First-principles data

Crystal	Space group	Theory	Remark	ΔE_mix vs. C2/m YSc2In2N5 and C2/m YSc2Al2N5 [meV/atom]
ordered YSc2Al0.5In1.5N5	C2	HSE06	doubtful: it includes the strain energy of another functional's geometry	13.14